DFT results

The reaction Si-O + H2 → Si-H + H-O of one molecule with one Si-O bond in amorphous phase of La2Si2O7 (one low-TS site: 1.63 Å Si–O bond, target Si with 4 O nearest neighbours, departing O with 1 Si and 2 La nearest neighbours at angles of 99° and 124° to the bond, after reaction (product)) was studied in r²SCAN+rVV10 (remark: a learned potential made the glass; other bonds change too), where its r(Si_attacked–O_leaving) equals 2.94 angstrom, its separation between the Si under attack and the incoming molecule's attacking H equals 1.52 angstrom, its H(attacking)–H(transferred) distance equals 3.64 angstrom and its interatomic distance between the departing O and the migrating H equals 0.98 angstrom.
Within r²SCAN+rVV10, the reaction Si-O + HCl → Si-Cl + H-O of one molecule with one Si-O bond in amorphous phase of MgSiO3 (single bond site chosen for a low-lying transition state (Si–O, 1.57 Å), Si attacked with 4 O bonded, O leaving with 1 Si and 1 Mg bonded at 117° to the bond, in the final (product) state) (remark: a learned potential made the glass; other bonds change too; the molecule splits at another bond first; the attacked bond doesn't fully break) is found to have a r(Si_attacked–O_leaving) of 1.72 angstrom, an interatomic distance from the attacked Si center to the Cl of the reacting molecule of 2.19 angstrom, a d(Cl_molecule–H_transferred) of 2.35 angstrom and an interatomic distance between the departing O and the migrating H of 0.98 angstrom.
The reaction Si-O + HCl → Si-Cl + H-O of one molecule with one Si-O bond in amorphous Si30B8O72 (borosilicate glass, 4 B : 15 Si) (unreacted molecule beside one Si–O bond (1.62 Å, chosen for a low saddle-point energy), Si under attack 4-fold coordinated by O, leaving O 2-fold by Si at 127° to the bond) was studied in r²SCAN+rVV10 (remark: the glass is a bond-switching model), where its r(Si_attacked–O_leaving) equals 1.62 angstrom, its interatomic distance from the attacked Si center to the Cl of the reacting molecule equals 3.95 angstrom, its d(Cl_molecule–H_transferred) equals 1.29 angstrom and its interatomic distance between the departing O and the migrating H equals 2.87 angstrom.
Within r²SCAN+rVV10, the reaction Si-O + H2O → Si-OH + H-O of one molecule with one Si-O bond in amorphous TiSi2O6 (at one 1.61 Å bond picked as typical, with the attacked Si bonded to 4 O, and the leaving O to 2 Si at an angle of 134° to the bond, in the product) (remark: a learned potential made the glass; other bonds change too; the attacked bond doesn't fully break) is found to have a r(Si_attacked–O_leaving) of 1.91 angstrom, an interatomic distance from the attacked Si center to the O of the reacting molecule of 1.74 angstrom, a d(O_molecule–H_transferred) of 2.62 angstrom and an interatomic distance between the departing O and the migrating H of 0.98 angstrom.